DFT results

anatase TiO2 in I41/amd, Cr on Ti's site, charge 0, spin 1, about C2v symmetry by PBEsol on HSE06 geometries -> summed spin population Σρ(Cr) 1.83 electrons, summed spin population Σρ(O) 0.02 electrons, summed spin population Σρ(Ti) 0.15 electrons
monoclinic ZrO<sub>2</sub>, Cr replacing Zr (Cr<sub>Zr</sub>), charge -2, spin 2, about C1 symmetry by PBEsol on HSE06 geometries -> summed spin population Σρ(Cr) 3.58 electrons, summed spin population Σρ(O) 0.29 electrons, summed spin population Σρ(Zr) 0.13 electrons